Calculated properties

Calculations on Zr$_8$Y$_2$O$_{19}$ [P-4m2] with DFT (r2SCAN) yield an yttrium electric field gradient (V$_{zz}$) of 1.67 ×10²¹ V/m² and an EFG asymmetry parameter η at the Y site of 0.40. With DFT (r2SCAN), we obtain for Gd$_2$SrF$_8$ [C2/m] a strontium electric field gradient (V$_{zz}$) of 4.57 ×10²¹ V/m², an EFG asymmetry parameter η at the Sr site of 0.30, an absolute value of the nuclear quadrupole coupling constant of strontium of 33.7 MHz, a highest NQR transition frequency for Sr of 5.58 MHz, a gadolinium electric field gradient (V$_{zz}$) of 11.2 ×10²¹ V/m² and an EFG asymmetry parameter η at the Gd site of 0.12. Calculations on Rb2WBr4Cl2 [C2/m] with r2SCAN+U+rVV10 yield a bromine electric field gradient (V$_{zz}$) of 28.6 ×10²¹ V/m², an EFG asymmetry parameter η at the Br site of 0.18, an absolute value of the nuclear quadrupole coupling constant of bromine of 213 MHz, a highest NQR transition frequency for Br of 107 MHz, a chlorine electric field gradient (V$_{zz}$) of 11.1 ×10²¹ V/m² and an EFG asymmetry parameter η at the Cl site of 0.47. Calculations on In$_2$ScY$_2$ [Immm] with DFT (r2SCAN) yield an indium electric field gradient (V$_{zz}$) of 8.42 ×10²¹ V/m², an EFG asymmetry parameter η at the In site of 0.99, an absolute value of the nuclear quadrupole coupling constant of indium of 157 MHz and a highest NQR transition frequency for In of 24.0 MHz. Calculations on Fe7SnN2 [P4/mmm] with DFT (r2SCAN) yield a tin electric field gradient (V$_{zz}$) of 3.21 ×10²¹ V/m², an EFG asymmetry parameter η at the Sn site of 0.00, a nitrogen electric field gradient (V$_{zz}$) of -0.06 ×10²¹ V/m², an EFG asymmetry parameter η at the N site of 0.00, an absolute value of the nuclear quadrupole coupling constant of nitrogen of 0.029 MHz and a highest NQR transition frequency for N of 0.022 MHz. Calculations on Cs2CdSnF6 [P4/mmm] with DFT (r2SCAN) yield a cesium electric field gradient (V$_{zz}$) of 0.32 ×10²¹ V/m², an EFG asymmetry parameter η at the Cs site of 0.00, an absolute value of the nuclear quadrupole coupling constant of cesium of 0.026 MHz, a highest NQR transition frequency for Cs of 0.006 MHz, a cadmium electric field gradient (V$_{zz}$) of -6.19 ×10²¹ V/m² and an EFG asymmetry parameter η at the Cd site of 0.00. Calculations on InYCsSe$_3$ [P2$_1$/m] with r2SCAN+rVV10 yield a cesium electric field gradient (V$_{zz}$) of -6.50 ×10²¹ V/m², an EFG asymmetry parameter η at the Cs site of 0.74, an absolute value of the nuclear quadrupole coupling constant of cesium of 0.539 MHz, a highest NQR transition frequency for Cs of 0.109 MHz, an yttrium electric field gradient (V$_{zz}$) of 1.87 ×10²¹ V/m² and an EFG asymmetry parameter η at the Y site of 0.03. Calculations on Ti$_4$LaBa$_3$O$_{12}$ [P4/mmm] with r2SCAN+U yield a lanthanum electric field gradient (V$_{zz}$) of -3.20 ×10²¹ V/m², an EFG asymmetry parameter η at the La site of 0.00, an absolute value of the nuclear quadrupole coupling constant of lanthanum of 15.9 MHz, a highest NQR transition frequency for La of 3.42 MHz, a titanium electric field gradient (V$_{zz}$) of 0.79 ×10²¹ V/m² and an EFG asymmetry parameter η at the Ti site of 0.28.